trigonal Na3Mn6Ga2As6Te2 (P-3m1, #164) by r²SCAN → cell volume per atom 24.4 Å^3/atom
orthorhombic Lu2Sc2SiBiTe2 (Cmmm, #65) by r²SCAN → ΔEf -1.10 eV/atom